Simulation summary

1. Ga_Ti in Ti5Si3(0001) (Si/Ti-terminated, site depth 1.1 Å): rev-vdW-DF2 height of Ga relative to the top atomic plane of the clean surface -0.72 angstrom, Ga offset from the lattice site 0.41 angstrom, r(Ga–nearest Si) 2.48 angstrom, r(Ga–nearest Ti) 2.91 angstrom, Bader charge on Ga 0.01 e, maximal displacement magnitude among host atoms 0.11 angstrom